First-principles data

transition-state theory on r²SCAN+rVV10 gives (1,3-cyclohexadiene)(p-cymene)ruthenium adsorbed on a full inhibitor layer of (dimethylamino)trimethylsilane (bound by SiMe3(NMe2) + H* → SiC3H9* + C2H7N; 2.8 per nm²), less one molecule per cell, on amorphous SiO2 surface bearing 4.1 OH groups per nm² (1.45 nm² supercell) (remark: not checked against measurements; one patch of a glass that a learned potential made; the slab has a lower form; with estimated vibrations) an Ea(molecular desorption, 250 °C) in the Arrhenius rate law of 0.79 eV, a log10 of the attempt frequency for molecular desorption in s⁻¹ at 250 °C of 18.9, a log10[k_des,mol (s⁻¹)] at 150 °C of 9.5, a log10[k_des,mol (s⁻¹)] at 250 °C of 11.3 and a log10[k_des,mol (s⁻¹)] at 350 °C of 12.5.